Compound, Case, Functional, Result
product complex of the gas-phase protolysis Ti(N(CH3)2)4 + HCOOH → Ti(N(CH3)2)3(HCOO) + HN(CH3)2, singlet, ωB97X-D3(BJ), length of the Ti–N bond that is cleaved in the reaction 2.40 angstrom; Ti–N Mayer BO (bond cleaved in the reaction) 0.28; length of the H–O bond that is cleaved in the reaction 2.70 angstrom; H–O Mayer BO (bond cleaved in the reaction) 0.00; Ti-O bond distance (bond that forms during the reaction) 2.21 angstrom; Mayer bond index of the Ti-O bond that the reaction creates 0.96
the second transition state in the aqueous cleavage of the Ti-N bond of Ti(OH)3-NHTi(OH)3 (a cluster model of the oxidised surface of a nitride of Ti) by HF, "3 further explicit waters, etchant at 1 mol/L, a path on which the metal first binds the new group; at this point: Ti-N breaks", B3LYP-D4/C-PCM, d(Ti–N) for the bond to the leaving group 3.593 angstrom; magnitude of the imaginary frequency ν‡ 45 cm⁻¹
third intermediate in the aqueous cleavage of the Ti-N bond of Ti(OOH)(OH)2-NHTi(OH)3 (a cluster model of titanium nitride in peroxide) by HO2⁻ (keeping its O-O bond), "3 further explicit waters, etchant at 1 mol/L, a path on which the metal first binds the new group; at this point: with the bond whole and a new group other than water on the metal", B3LYP-D4/C-PCM, d(Ti–N) for the bond to the leaving group 2.170 angstrom
intermediate in the aqueous cleavage of the Ti-N bond of Ti(NH2)3-NHTi(NH2)3 (a cluster model of a nitrogen-rich nitride of Ti) by HF, "3 further explicit waters, etchant at 1 mol/L, a path on which the metal first binds the new group; at this point: with the bond whole and a new group other than water on the metal", B3LYP-D4/C-PCM, d(Ti–N) for the bond to the leaving group 2.169 angstrom
third intermediate in the aqueous cleavage of the Ti-N bond of Ti(OH)3-NHTi(OH)3 (a cluster model of the oxidised surface of a nitride of Ti) by H2O2 (keeping its O-O bond), "3 further explicit waters, etchant at 1 mol/L, a path on which the metal first binds the new group; at this point: with the bond whole and a new group other than water on the metal", B3LYP-D4/C-PCM, d(Ti–N) for the bond to the leaving group 2.182 angstrom
second transition state in the aqueous cleavage of the Ti-N bond of Ti(OH)3-NHTi(OH)3 (a cluster model of the oxidised surface of a nitride of Ti) by HF2⁻, "3 further explicit waters, etchant at 1 mol/L, a path on which the metal first binds the new group; at this point: Ti-F forms", B3LYP-D4/C-PCM, "d(Ti–N) for the bond to the leaving group 2.113 angstrom; magnitude of the imaginary frequency ν‡ 44 cm⁻¹; r(Ti–F, forming) 3.076 angstrom; angle between the incoming and leaving groups at the reaction center 63 deg"
intermediate of the gas-phase ligand exchange Ti(N(CH3)2)4 + AlH(CH3)2 → TiH(N(CH3)2)3 + Al(N(CH3)2)(CH3)2, "singlet, with both the old and the new bonds", ωB97X-D3(BJ), length of the Ti–N bond that is cleaved in the reaction 2.12 angstrom; Ti–N Mayer BO (bond cleaved in the reaction) 0.56; length of the Al–H bond that is cleaved in the reaction 1.66 angstrom; Al–H Mayer BO (bond cleaved in the reaction) 0.59; Ti-H bond distance (bond that forms during the reaction) 2.00 angstrom; Mayer bond index of the Ti-H bond that the reaction creates 0.34
gaseous Ti(NH2)4, name: tetraamidotitanium, ωB97X-D3(BJ), Ti(center)–N(ligand) distance 1.894 angstrom; minimum N-Ti-N angle 108 deg; largest nitrogen–titanium–nitrogen bond angle 110 deg
intermediate in the aqueous cleavage of the Ti-N bond of Ti(OH)3-NH2 (a cluster model of the oxidised surface of a nitride of Ti) by HO2⁻ (keeping its O-O bond), "3 further explicit waters, etchant at 1 mol/L, a path on which the metal first binds the new group; at this point: with the bond whole and a new group other than water on the metal", B3LYP-D4/C-PCM, d(Ti–N) for the bond to the leaving group 2.236 angstrom
transition state in the aqueous cleavage of the Ti-N bond of Ti(OH)3-NHTi(OH)3 (a cluster model of the oxidised surface of a nitride of Ti) by acid hydrolysis with H3O⁺, "3 further explicit waters, etchant at 1 mol/L, hydrolysis; at this point: Ti-N breaks", B3LYP-D4/C-PCM, d(Ti–N) for the bond to the leaving group 3.173 angstrom; magnitude of the imaginary frequency ν‡ 62 cm⁻¹
second intermediate in the aqueous cleavage of the Ti-N bond of Ti(NH2)3-NHTi(NH2)3 (a cluster model of a nitrogen-rich nitride of Ti) by H2O2 (keeping its O-O bond), "3 further explicit waters, etchant at 1 mol/L, a path on which the metal first binds the new group; at this point: with the bond whole and a new group other than water on the metal", B3LYP-D4/C-PCM, d(Ti–N) for the bond to the leaving group 2.107 angstrom
the product complex of the gas-phase protolysis Ti(N(CH3)2)4 + NH3 → Ti(N(CH3)2)3(NH2) + HN(CH3)2, singlet, ωB97X-D3(BJ), length of the Ti–N bond that is cleaved in the reaction 2.43 angstrom; Ti–N Mayer BO (bond cleaved in the reaction) 0.24; length of the H–N bond that is cleaved in the reaction 2.89 angstrom; H–N Mayer BO (bond cleaved in the reaction) 0.00; Ti-N bond distance (bond that forms during the reaction) 1.94 angstrom; Mayer bond index of the Ti-N bond that the reaction creates 1.08
second transition state in the aqueous cleavage of the Ti-N bond of TiF3-NH2 (a cluster model of the oxidised surface of a nitride of Ti) by HF with H3O⁺, "3 further explicit waters, etchant at 1 mol/L, its parts already together, a path on which the metal first binds the new group; at this point: Ti-N breaks and H transfer", B3LYP-D4/C-PCM, d(Ti–N) for the bond to the leaving group 2.761 angstrom; magnitude of the imaginary frequency ν‡ 168 cm⁻¹
gaseous Ti(NH3), name: amminetitanium, ωB97X-D3(BJ), d(Ti–N) 2.306 angstrom
intermediate in the aqueous cleavage of the Ti-N bond of Ti(OOH)(OH)2-NHTi(OH)3 (a cluster model of titanium nitride in peroxide) by HF with H3O⁺, "3 further explicit waters, etchant at 1 mol/L, its parts already together, a path on which the metal first binds the new group; at this point: with the bond whole and a new group other than water on the metal", B3LYP-D4/C-PCM, "d(Ti–N) for the bond to the leaving group 2.224 angstrom; Ti–F distance to the incoming group 1.843 angstrom; ∠(new bond, bond to LG) 170 deg"
first intermediate in the aqueous cleavage of the Ti-N bond of Ti(OH)3-NHTi(OH)3 (a cluster model of the oxidised surface of a nitride of Ti) by H2O2 (keeping its O-O bond), "3 further explicit waters, etchant at 1 mol/L, a path on which the metal first binds the new group; at this point: with the bond whole and a new group other than water on the metal", B3LYP-D4/C-PCM, d(Ti–N) for the bond to the leaving group 2.160 angstrom